Compound	Symmetry	Case	Method	Cleaving energy [J m⁻²]
Au₃TlO₆	C2/m, #12	isolated sheet, 1 layer	HSE06+D3	0.46